CdHg2ZnTe4 (Amm2) by vdW-DF3-opt2 (remark: doubtful: it includes the strain energy of another functional's geometry) → ΔHf -0.25 eV/atom
HfTaNb2C2 (P3m1) by mBEEF (remark: doubtful: it includes the strain energy of another functional's geometry) → ΔHf -0.57 eV/atom
In3GaS4Te2 (Cm) by revTPSS (remark: doubtful: it includes the strain energy of another functional's geometry) → ΔHf -0.41 eV/atom
Ag5Sn (P-62m) by r²SCAN → ΔHf 0.02 eV/atom
ordered Cs0.25Li0.75Cl (Cmmm) by r²SCAN → ΔHf -1.92 eV/atom
ordered In0.5Al0.5S (P-1) by r²SCAN (remark: doubtful: it includes the strain energy of another functional's geometry) → ΔHf -0.97 eV/atom
Pt2AgGa (P4/mmm) by HSE06 (remark: doubtful: it includes the strain energy of another functional's geometry) → ΔHf -0.53 eV/atom
HfPdCuGa2 (I-4m2) by PET-OMat-S (machine-learned potential) → ΔHf -0.35 eV/atom
AsCrF6 (R-3) by RPA@r2SCAN → ΔHf -2.36 eV/atom
CuPSe (Pnma) by rVV10 (remark: doubtful: it includes the strain energy of another functional's geometry) → ΔHf -0.11 eV/atom
TaNbC2 (P-6m2) by RPA@r2SCAN → ΔHf -0.46 eV/atom
BeZn2Se3 (P3m1) by r²SCAN → ΔHf -0.84 eV/atom
TaCr2S6 (C2/m) by PBEsol (remark: doubtful: it includes the strain energy of another functional's geometry) → ΔHf -0.88 eV/atom
Cu2InAlTe4 (I-42m) by PET-OMAD-S+D3(BJ) (machine-learned potential) → ΔHf -0.15 eV/atom
CsCP (R3m) by PBEsol → ΔHf 0.60 eV/atom
CaAg3B (P-6m2) by r2SCAN+SOC → ΔHf 0.28 eV/atom
BaAg2As2 (I4/mmm) by PBEsol+D3(BJ) → ΔHf -0.51 eV/atom
NaSrIrH6 (F-43m) by r²SCAN → ΔHf -0.65 eV/atom
Al4P2AsSb (Amm2) by PBEsol → ΔHf -0.38 eV/atom
PtAg5 (P-6m2) by r²SCAN → ΔHf -0.02 eV/atom
Mg5CdTeS2Se3 (Pmm2) by PBEsol → ΔHf -1.09 eV/atom
PbO2 (Fm-3m) by HSE06 → ΔHf -0.58 eV/atom [expt.: PbO2 (tetragonal, P42/mnm): formation enthalpy -277 kJ/mol]
CaZnF4 (I41/a) by WC → ΔHf -3.38 eV/atom
Pb5S3Se2 (R-3m) by SevenNet-l3i5 (machine-learned potential) → ΔHf -0.55 eV/atom